Calculated properties

Compound & Symmetry & Functional & Wavelength (dip in reflectance) [nm] & Reflectance (dip in reflectance) [%] \\
\hline
Sc$_6$Pt$_5$Zn & No. 71 & r2SCAN meta-GGA & 420 & 23 \\
Sc4Ir2Ga & R-3m & r2SCAN meta-GGA & 420 & 38 \\
Zr$_3$IrPd$_2$ & No. 65 & r2SCAN meta-GGA & 400 & 37 \\
ZrTaRu$_2$ & No. 225 & r2SCAN meta-GGA & 720 & 45 \\
YNiRuGa$_2$ & No. 119 & r2SCAN meta-GGA & 410 & 39 \\
TiSnS$_2$ & No. 194 & r2SCAN meta-GGA & 660 & 44 \\
Sc$_3$Ru$_3$GaGe$_2$ & No. 189 & r2SCAN meta-GGA & 520 & 46 \\
Y$_3$Pd$_5$Ag & No. 193 & r2SCAN meta-GGA & 510 & 36 \\
Cu$_3$Ir$_4$O$_{12}$ & No. 204 & r2SCAN+U & 680 & 15 \\
BaCu$_2$Zn$_3$ & No. 191 & r2SCAN meta-GGA & 550 & 63 \\
Nb$_5$Pd$_4$Au & No. 123 & r2SCAN meta-GGA & 440 & 49 \\
CaTaIr & No. 129 & r2SCAN meta-GGA & 410 & 31 \\
Ru$_2$HfSn & No. 123 & r2SCAN meta-GGA & 490 & 43 \\
Y$_4$NiSeS$_2$ & No. 10 & r2SCAN meta-GGA & 470 & 28 \\
Y4CuAg2Al & R-3m & r2SCAN meta-GGA & 420 & 39 \\
Pt3In2Sn & Cmcm & r2SCAN meta-GGA & 460 & 44 \\